Calculated properties

With LDA, we obtain for SrMg2AsP (P-3m1) (2 + 2 superlattice) a harmonic mean of the directional hole effective masses of 0.296 m0.

Calculations on InBPSb (R3m) with PBEsol+D3 yield a harmonic mean of the directional hole effective masses of 0.148 m0.

With r²SCAN+rVV10, we obtain for Fr2Rb3KH6 (No. 8) a harmonic mean of the directional hole effective masses of 0.765 m0 and a mixing enthalpy with respect to P-3m1 FrK2H3 and P-3m1 FrRb2H3 of 1.548 meV per atom.

With PBEsol, we obtain for CsKGeCl6 (No. 216) (remark: doubtful) a harmonic mean of the directional hole effective masses of 1.608 m0.

With PBEsol, we obtain for Cu2ScAlSe4 (No. 121) a harmonic mean of the directional hole effective masses of 0.842 m0, a modulus of rigidity (Hill average) of 11.91 GPa, an aggregate Young's modulus Y (VRH) of 33.81 GPa, a second-order elastic constant C11 of 82.72 GPa and a second-order elastic constant C12 of 75.61 GPa.

With LDA, we obtain for Ba4AsSe2I (No. 10) (remark: doubtful: the gap is so narrow that the bands may be inverted) a harmonic mean of the directional hole effective masses of 0.367 m0.

With r2SCAN, we obtain for Cs4RbCuO2Se (P4/mmm) (remark: doubtful) a harmonic mean of the directional hole effective masses of 2.371 m0.

With r2SCAN, we obtain for RbICl2 (No. 166) a harmonic mean of the directional hole effective masses of 1.360 m0.

Calculations on AuScTe2 (No. 122) with PBEsol (remark: doubtful) yield a harmonic mean of the directional hole effective masses of 1.065 m0.

Calculations on Na2HfCl2Br4 (C2/m) with MVS (remark: doubtful) yield a harmonic mean of the directional hole effective masses of 2.761 m0.

With r2SCAN, we obtain for TlCu2InCl6 (R-3) (remark: doubtful) a harmonic mean of the directional hole effective masses of 5.202 m0.

With HLE17, we obtain for CsZnSb (No. 194) a harmonic mean of the directional hole effective masses of 0.095 m0.

With PBEsol+D3(BJ), we obtain for AgInSnTe4 (No. 82) a harmonic mean of the directional hole effective masses of 0.169 m0.

Calculations on MgTlAlSeTe3 (P1) with TM yield a harmonic mean of the directional hole effective masses of 0.254 m0.

With r²SCAN+D3(BJ), we obtain for KLiGa2S4 (I-4) a harmonic mean of the directional hole effective masses of 1.071 m0.

Calculations on Cd4STe3 (No. 25) with r2SCAN yield a harmonic mean of the directional hole effective masses of 0.234 m0.

With r²SCAN+rVV10, we obtain for SrPb2O2F2 (No. 12) (remark: doubtful) a harmonic mean of the directional hole effective masses of 1.883 m0.

Calculations on Rb2MgI2Cl2 (No. 139) with r²SCAN+D3(BJ)-ATM yield a harmonic mean of the directional hole effective masses of 0.982 m0 and a maximum zone-centre phonon frequency ω_max of the modelled cell of 327.2 cm^-1.

With r2SCAN, we obtain for Cu2In2STe3 (C2) a harmonic mean of the directional hole effective masses of 0.381 m0.

With r2SCAN, we obtain for Au3TaSe2Te2 (No. 35) a harmonic mean of the directional hole effective masses of 0.346 m0.

With PBEsol+D3, we obtain for BaSr2Ca2Te5 (No. 12) a harmonic mean of the directional hole effective masses of 0.312 m0 and a mixing enthalpy with respect to C2/m BaCa4Te5 and C2/m BaSr4Te5 of 6.200 meV per atom.

Calculations on CsRb3Te4 (No. 6) with PBEsol yield a harmonic mean of the directional hole effective masses of 0.565 m0, a modulus of rigidity (Hill average) of 8.90 GPa, an aggregate Young's modulus Y (VRH) of 22.18 GPa, a maximum zone-centre phonon frequency ω_max of the modelled cell of 159.3 cm^-1, a mixing enthalpy with respect to Pbam CsTe and Pbam RbTe of 4.204 meV per atom and a Poisson's ratio (Hill) of 0.246.

With LDA, we obtain for Ca2LaNbO6 (No. 146) a harmonic mean of the directional hole effective masses of 2.545 m0.

With r2SCAN, we obtain for ScCu3In2O6 (No. 164) (remark: doubtful) a harmonic mean of the directional hole effective masses of 4.992 m0.

Calculations on SbSeS (No. 8) with HSE06+D3(BJ) (remark: doubtful) yield a harmonic mean of the directional hole effective masses of 0.522 m0.

With r²SCAN+D3(BJ)-ATM, we obtain for Ba3HfZrTiO9 (No. 156) a harmonic mean of the directional hole effective masses of 1.259 m0 and a maximum zone-centre phonon frequency ω_max of the modelled cell of 796.0 cm^-1.

With PBEsol+D3, we obtain for BaSe2S (No. 113) a harmonic mean of the directional hole effective masses of 0.633 m0, a modulus of rigidity (Hill average) of 22.66 GPa, an aggregate Young's modulus Y (VRH) of 56.80 GPa, a second-order elastic constant C11 of 55.96 GPa and a second-order elastic constant C12 of 36.10 GPa.

With r2SCAN, we obtain for Sr3GeO (Imma) a harmonic mean of the directional hole effective masses of 0.130 m0.

Calculations on LiZnH3 (No. 167) with PBEsol (remark: doubtful) yield a harmonic mean of the directional hole effective masses of 2.218 m0.

Calculations on RbVF6 (R-3m) with LDA yield a harmonic mean of the directional hole effective masses of 3.526 m0.

With r2SCAN, we obtain for Ag2SrO2 (No. 15) (remark: doubtful) a harmonic mean of the directional hole effective masses of 0.581 m0 and a maximum zone-centre phonon frequency ω_max of the modelled cell of 537.8 cm^-1.

With PBEsol, we obtain for ScSb2O4Cl (No. 123) a harmonic mean of the directional hole effective masses of 0.675 m0, a modulus of rigidity (Hill average) of 52.31 GPa, an aggregate Young's modulus Y (VRH) of 132.1 GPa, a second-order elastic constant C11 of 207.9 GPa and a second-order elastic constant C12 of 127.7 GPa.